DFT results

alpha-quartz silicon(IV) oxide, C interstitial, charge -1, spin 1/2, about C1 symmetry, nucleus: O with 2 Si at 1.60 to 1.63 Å, 2.83 Å from the atom with the most spin / r2SCAN on HSE06 geometries / nuclear quadrupole coupling constant of ¹⁷O: -4.76 MHz / local spin population from Voronoi analysis: 0.015 electrons
α-aluminum(III) oxide, Fe interstitial, charge -1, spin 1/2, about C1 symmetry, nucleus: O with 3 Al at 1.73 to 1.87 Å, 2.77 Å from the atom with the most spin / HSE06 (remark: this charge is never the stable one; the sign means little, as η is near 1) / nuclear quadrupole coupling constant of ¹⁷O: 1.82 MHz / asymmetry of the EFG tensor: 0.99
monoclinic hafnium(IV) oxide, Fe interstitial, charge +2, spin 2, about Ci symmetry, nucleus: O with 1 Fe at 1.98 Å and 3 Hf at 2.11 to 2.21 Å, 1.98 Å from the atom with the most spin, mean of 2 alike / r2SCAN on HSE06 geometries / nuclear quadrupole coupling constant of ¹⁷O: -1.51 MHz / local spin population from Voronoi analysis: 0.091 electrons